Within ωB97M-V//ωB97X-D3(BJ), gaseous Mg(EtCp)(OH) (name: (ethylcyclopentadienyl)(hydroxo)magnesium) is found to have a contribution of carbon 2p atomic orbitals to the molecular orbital that loses an electron on vertical ionization of 94 % and an RMS radius of the orbital vacated by vertical ionization of 1.9 Å.